Simulation summary

Formula & Case & Method & Result \\
\hline
the first transition state in the aqueous cleavage of the Hf-O bond of Hf(OSiH3)2(OH)-OSiH3 (a cluster model of a silicate of Hf) by HCl & 3 further explicit waters, etchant at 1 mol/L, its parts already together, a path on which the metal first binds the new group; at this point: Hf-Cl forms & B3LYP-D4/C-PCM & hafnium–oxygen separation along the bond to the leaving group 2.011 Å; magnitude of the imaginary frequency ν‡ 56 1/cm; forming Hf–Cl bond distance 3.326 Å; entering group–reaction centre–leaving group angle 78 ° \\
transition state of the gas-phase reaction Hf(CH3O)(MeCp)2(CH3) + cyclo[CH2SiH2CH2SiH2] → Hf(CH2SiH2CH2SiH2OCH3)(MeCp)2(CH3) & singlet path; second reactant: a molecular model of a carbosilane ring of two Si; surface modeled: a low-k organosilicate & ωB97X-D3(BJ) & breaking hafnium–oxygen bond distance 2.25 Å; Mayer bond order of the scissile hafnium–oxygen bond 0.41; breaking silicon–carbon bond distance 2.01 Å; Mayer bond order of the scissile silicon–carbon bond 0.79; forming Hf–C bond length 2.59 Å; BO_Mayer(Hf–C) of the forming bond 0.44 \\
the second transition state in the aqueous cleavage of the Hf-O bond of Hf(OH)3-OHf(OH)3 (a cluster model of HfO2) by HF with H3O⁺ & 3 further explicit waters, etchant at 1 mol/L, its parts already together, a path on which the metal first binds the new group; at this point: Hf-O breaks & B3LYP-D4/C-PCM & hafnium–oxygen separation along the bond to the leaving group 2.863 Å; magnitude of the imaginary frequency ν‡ 78 1/cm \\
the first transition state in the aqueous cleavage of the Hf-O bond of Hf(OH)3-OHf(OH)3 (a cluster model of HfO2) by HF & 6 further explicit waters, etchant at 1 mol/L, a path on which the metal first binds the new group; at this point: Hf-F forms & B3LYP-D4/C-PCM & hafnium–oxygen separation along the bond to the leaving group 2.181 Å; magnitude of the imaginary frequency ν‡ 116 1/cm; forming Hf–F bond distance 2.884 Å; entering group–reaction centre–leaving group angle 77 ° \\